Simulation summary

When a pair of neutral Zr and Mo atoms in vacuum (lowest-energy electronic solution found) is calculated with scalar-relativistic r2SCAN, the energy difference ΔE between the second-lowest and lowest electronic configurations found at a separation of 2 Å is 0.24 eV.